Calculated properties

Q: What does DFT-PBEsol give for WMoRu6 (space group P-6m2) (+2% biaxial strain in the (0001) plane, other dimensions held)?
A: The density of states within about 0.2 eV of the Fermi level is 1.065 states/eV per atom, the energy relative to the unstrained cell is 24.89 meV/atom and the mean in-plane stress, positive in tension is 13.96 GPa.

Task: estimate the DFT-PBEsol result for Pt₃PdGeSi₃ (space group No. 6) ((100) plane strained biaxially by +3%, remaining dimensions unchanged).
Answer: density of states within about 0.2 eV of the Fermi level 0.281 states/eV per atom, energy relative to the unstrained cell 29.32 meV/atom and mean in-plane stress, positive in tension 10.06 GPa

Q: What does revTPSS give for TiVO₄ (space group No. 119)?
A: The density of states within about 0.2 eV of the Fermi level is 0.528 states/eV per atom, the spin polarisation near the Fermi level is 98.74 % and the largest spin moment on one atom is 1.003 μB.

Task: estimate the DFT (LDA) result for NbSnS₄ (space group No. 10) (P = 1 GPa).
Answer: density of states within about 0.2 eV of the Fermi level 0.433 states/eV per atom

Task: estimate the PBE+D3(BJ) result for WReS₂Te₂ (space group No. 187).
Answer: density of states within about 0.2 eV of the Fermi level 0.375 states/eV per atom

Task: estimate the optB88-vdW result for ScVMo₂ (space group No. 10) (-1.5% (010) biaxial strain).
Answer: density of states within about 0.2 eV of the Fermi level 1.055 states/eV per atom and mean Fermi velocity 3.756 10⁵ m/s

Task: estimate the DFT-PBE result for CuRu (space group No. 221) (keeping the TiRu lattice).
Answer: density of states within about 0.2 eV of the Fermi level 1.597 states/eV per atom, mean Fermi velocity 3.136 10⁵ m/s and largest spin moment on one atom 0.000 μB

Q: What does DFT-PBE give for a sheet of MnFePBr?
A: The density of states within about 0.2 eV of the Fermi level is 0.606 states/eV per atom, the spin polarisation near the Fermi level is 57.87 % and the largest spin moment on one atom is 2.384 μB.

Task: estimate the DFT-PBE result for NbW₂Mo₂ (space group No. 69).
Answer: density of states within about 0.2 eV of the Fermi level 0.488 states/eV per atom

Task: estimate the DFT-PBEsol result for MoZrN₂ (space group No. 194) (keeping the MoRuN₂ lattice) (remark: doubtful).
Answer: density of states within about 0.2 eV of the Fermi level 0.304 states/eV per atom

Q: What does PW91 give for TaTiC2 (space group R-3m)?
A: The density of states within about 0.2 eV of the Fermi level is 0.304 states/eV per atom and the mean Fermi velocity is 6.598 10⁵ m/s.

Q: What does DFT (LDA) give for beta-Pd₃Mg (space group No. 221)?
A: The density of states within about 0.2 eV of the Fermi level is 0.877 states/eV per atom and the mean Fermi velocity is 3.415 10⁵ m/s.